Computed values

## free-standing (111) slab of monoclinic (P21/c) HfO2 with 6 cation layers, bare film, 1 Hf replaced by La with 1 H at interstitial sites per 49 Å², dopants in the first cation layer
r2SCAN+rVV10 results
remark: not checked against measurements
dopant solution energy (H2O and hexagonal La2O3 consumed, monoclinic HfO2 formed): -2.005 eV per La
change in vacuum-level discontinuity on dopant incorporation (surface near the dopants minus remote surface): -0.99 eV